{"compound": "UAuSn", "space_group": "P63/mmc, no. 194", "system": "(11-20) surface, 10.0 Å slab", "method": "BEEF-vdW", "work function φ [eV]": 4.12}
{"compound": "Y4RuCu3", "space_group": "P4/mmm", "system": "(110) surface, 4.8 Å film", "method": "DFT-LDA", "remark": "doubtful: it includes the strain energy of another functional's geometry", "surface formation energy [J/m2]": 1.41}
{"compound": "Sr2PdCuAs2", "space_group": "P-6m2, no. 187", "method": "r2SCAN meta-GGA", "calculated E_gap [eV]": 0.00}
{"compound": "Mn2FeAl3", "space_group": "P4/mmm", "system": "Ga substituting for Al (13-fold site), 1 in 12", "method": "GGA-PBEsol", "near-Fermi-level density of states (DOS, window half-width ≈ 0.4 eV) [states/eV per atom]": 0.865, "spin polarization near E_F [%]": -38.67, "total spin magnetic moment of the cell [μB]": 16.66, "largest on-site spin moment [μB]": 2.049}
{"compound": "Fe13Co3", "space_group": "P4/mmm, no. 123", "system": "neutral iron vacancy (site 1 of 4), in the iron-rich limit, using a cell of 32 atoms", "method": "GGA-PBEsol", "formation enthalpy [eV]": 2.11}
{"compound": "Ba2PdAg3Ga4", "space_group": "P-4m2, no. 115", "method": "r2SCAN meta-GGA", "near-Fermi-level density of states (DOS, window half-width ≈ 0.4 eV) [states/eV per atom]": 0.537}
{"compound": "Ta4VGe3", "space_group": "I4/mcm, no. 140", "system": "(101) surface, 11.1 Å slab", "method": "GGA-PBEsol", "work function φ [eV]": 4.30}
{"compound": "D03 Fe3Ge", "system": "chromium on the germanium site, substitution level 1/8", "method": "PET-OMat-S (machine-learned potential)", "ΔE_sub [eV]": 0.74}
{"compound": "NpAl4", "space_group": "Imma, no. 74", "method": "GGA-PBEsol", "remark": "not the ground state", "near-Fermi-level density of states (DOS, window half-width ≈ 0.2 eV) [states/eV per atom]": 1.711, "spin polarization near E_F [%]": 76.95, "largest on-site spin moment [μB]": 3.438}
{"compound": "MgLa3O", "space_group": "Pm-3m, no. 221", "system": "neutral magnesium antisite on the lanthanum site, 40-site supercell", "method": "HSE06 hybrid DFT", "near-Fermi-level density of states (DOS, window half-width ≈ 0.4 eV) [states/eV per atom]": 0.681}
{"compound": "BaCaZn", "space_group": "C2/m", "system": "(010) surface, 6.7 Å film", "method": "r2SCAN meta-GGA", "mean nearest-neighbor separation [Å]": 3.005, "extent of the slab's atomic coordinates along the surface normal [Å]": 4.892, "separation of the closest pair of atoms [Å]": 2.483}
{"compound": "K2CdSnS4", "space_group": "C2, no. 5", "system": "(100) surface, 10.6 Å slab", "method": "DFT-LDA", "conduction band minimum below the vacuum level [eV]": 3.96}
{"compound": "Cu7Au", "space_group": "P-6m2", "method": "EAM (force field)", "average volume per atom [Å³/atom]": 12.4}
{"compound": "KSrBi", "space_group": "P4/nmm", "method": "r2SCAN meta-GGA", "unit-cell edge length a [Å]": 5.687, "c [Å]": 8.555, "calculated density [g/cm^3]": 4.029, "mean nearest-neighbor separation [Å]": 3.427, "avg. distance from Sr to its 4 NNs [Å]": 3.373}
{"compound": "Hf3TaRu4", "space_group": "P4/mmm, no. 123", "system": "neutral ruthenium vacancy (14-fold site), 32-atom cell, chemical potentials of the pure elements", "method": "GGA-PBEsol", "formation enthalpy [eV]": 1.95}
{"compound": "Zr4MoIn3", "space_group": "P4/mmm", "system": "neutral In vacancy (13-fold site), 32-atom cell", "method": "r2SCAN meta-GGA", "near-Fermi-level density of states (DOS, window half-width ≈ 0.4 eV) [states/eV per atom]": 0.602}
{"compound": "La2RhSe", "space_group": "R-3m, no. 166", "system": "sulfur on the selenium site, substitution level 1/7", "method": "HSE06 hybrid DFT", "near-Fermi-level density of states (DOS, window half-width ≈ 0.4 eV) [states/eV per atom]": 0.468}
{"compound": "InGa3N4", "space_group": "Pmm2", "system": "neutral Ga-on-In antisite, 32-atom cell, from the pure elements", "method": "HSE06 hybrid DFT", "remark": "doubtful: it includes the strain energy of another functional's geometry", "formation enthalpy [eV]": -1.34}
{"compound": "ScIrGa", "space_group": "Pnma, no. 62", "system": "(100) surface, 6.3 Å slab", "method": "GGA-PBEsol", "near-Fermi-level density of states (DOS, window half-width ≈ 0.2 eV) [states/eV per atom]": 0.627}
{"compound": "RhCuAl2", "space_group": "Fm-3m, no. 225", "system": "neutral copper antisite on the aluminum site, 32-atom cell, chemical potentials of the pure elements", "method": "r2SCAN meta-GGA", "remark": "doubtful", "formation enthalpy [eV]": 0.91}
{"compound": "BeCd3O4", "space_group": "Pmn21", "system": "In substituting for Cd (site 2 of 2), 1 in 12", "method": "r2SCAN meta-GGA", "ΔE_sub [eV]": -0.82}
{"compound": "chalcopyrite ZnSiP2", "system": "antimony on the zinc site, substitution level 1/10", "method": "r2SCAN+rVV10", "remark": "doubtful", "total spin magnetic moment of the cell [μB]": 0.407, "largest on-site spin moment [μB]": 0.048}
{"compound": "BaMg2Au", "space_group": "Cmcm, no. 63", "system": "(001) surface, 12.6 Å slab", "method": "PBEsol+D3", "calculated E_gap [eV]": 0.00}
{"compound": "Co2Al2Si", "space_group": "P-3m1, no. 164", "system": "lead on the aluminum site, substitution level 1/12", "method": "r2SCAN meta-GGA", "near-Fermi-level density of states (DOS, window half-width ≈ 0.4 eV) [states/eV per atom]": 0.556}
{"compound": "GaAl3BAs5", "space_group": "Imm2", "system": "(100) surface, 3.9 Å film", "method": "HSE12s", "calculated E_gap [eV]": 2.05}
{"compound": "NbW2Mo3Co7", "space_group": "R3m, no. 160", "system": "neutral cobalt vacancy (next to 5 Co, 4 Mo and 3 W), 52-atom cell, chemical potentials of the pure elements", "method": "GGA-PBEsol", "formation enthalpy [eV]": 2.58}
{"compound": "ordered W0.5Mo0.5S0.5Se1.5", "space_group": "Pmm2, no. 25", "method": "HSE06+D3(BJ)", "calculated max. energy gap near E_F [eV]": 1.188, "calculated energy separation between the highest filled and lowest empty states [eV]": 1.188}
{"compound": "SnS2", "space_group": "Pa-3, no. 205", "method": "GGA-PBEsol", "reflectance R at λ = 589 nm [%]": 42.41, "RI at 589 nm": 3.236, "imaginary refractive index (589 nm)": 2.129, "RI at 193 nm": 1.659, "imaginary refractive index (193 nm)": 2.102, "experiment": "SnS2 (P-3m1): refractive index 2.85 (at 589 nm, middle principal value)"}
{"compound": "Zr4Bi2Sb", "space_group": "I-42d, no. 122", "system": "phosphorus on the antimony site, substitution level 1/4", "method": "r2SCAN meta-GGA", "near-Fermi-level density of states (DOS, window half-width ≈ 0.4 eV) [states/eV per atom]": 0.690}
{"compound": "Hf5Mn4Ga", "space_group": "P4/mmm, no. 123", "method": "HISS", "calculated E_gap [eV]": 0.00}
{"compound": "SrPd2InSi", "space_group": "P4/nmm, no. 129", "system": "(100) surface, 8.7 Å slab", "method": "HSE06 hybrid DFT", "near-Fermi-level density of states (DOS, window half-width ≈ 0.2 eV) [states/eV per atom]": 0.546}
{"compound": "SrMg2F6", "space_group": "P-31m, no. 162", "method": "GGA-PBEsol", "lowest zone-center optical phonon frequency (negative if imaginary) [cm⁻¹]": 104.4, "orientationally averaged electronic relative permittivity ε_r,∞": 2.025, "long-wavelength refractive index n_∞ averaged over polarisation directions": 1.423, "double refraction (n_e − n_o)": 0.000}